With VASP (PBEsol, Makov-Payne), we obtain for threefold vacancy beside Sn in polar HfO2 at Δμ(O) = −2 eV a depth of the first electron of 2.67 eV, an optical depth of the first electron of 3.86 eV and a binding energy of 0.162 eV.